Calculated properties

Pb₂Se₃ (C2/m, #12) by optB86b-vdW => formation energy from the elements -0.3 eV per atom